Calculated properties

* thermal ALD TiSi₂ film on a C54-TiSi₂(131) substrate (cell axes ordered a < b < c) with mixed Si/Ti termination, dosed with Ti[N(CH₃)₂]4, then Si₃H₈, doses: 10 Pa for 2 s then 100 Pa for 10 s, with 5 s purges: a mean-field microkinetic model on r2SCAN+rVV10//rev-vdW-DF2 (worse than guessing on published processes) (remark: this model missed its lab check; the model has no sink for the precursor's carbon, so any that stays limits growth; saturation is unsure, as dense layers rebuild the surface; no growth of TiSi2, with solid C favoured; that may be false, as this functional puts deposition too far uphill; not yet steady) net Si growth per cycle (300 °C) 0.023 atoms/nm², net Ti growth per cycle (300 °C) 0.012 atoms/nm²
* thermal ALD of Ti₅Si₃ on Si/Ti-terminated Ti₅Si₃(0001) from Ti(N(CH₃)₂)4, then SiH₄, doses: 10 Pa for 2 s then 100 Pa for 10 s, with 5 s purges: a mean-field microkinetic model on optB88-vdW//rev-vdW-DF2 (worse than guessing on published processes) (remark: this model missed its lab check; the model has no sink for the precursor's carbon, so any that stays limits growth; no growth of Ti5Si3; that may be false, as this functional puts deposition too far uphill; not yet steady) net Si growth per cycle (200 °C) 0.066 atoms/nm², net Ti growth per cycle (200 °C) 0.00 atoms/nm²